Compound & Space group & Method & Calculated E$_{gap}$ [eV] \\
\hline
YIn2B3O9 & C2/c & HSE06 & 5.07 \\